Simulation summary

Within r²SCAN, a Ga dangling bond (backed by three N) with the Ga replaced by Mg, near the interface of Si3N4 on the polar faces of GaN (in the GaN, 0.6 Å away from interface 1 with Si3N4, gallium face (0001)) (remark: one site in one model; a metastable level in HSE06; the defect moves or rebonds away from this site; the same calculation in HSE06 missed its lab check) is found to have a Fermi level position above the GaN VBM where the stable charge state changes between -1 and -2 of 2.36 eV.

Within HISS, Al2O3/GaN(0001) with Mg_Ga near the interface (in the GaN, 3.5 Å away from interface 1 with Al2O3, gallium face (0001)) (remark: one site in one model; a metastable level in HSE06; involves a charge at which the stack's own anions bond to each other; the same calculation in HSE06 missed its lab check) is found to have a Fermi level position above the GaN VBM where the stable charge state changes between +1 and 0 of 1.00 eV.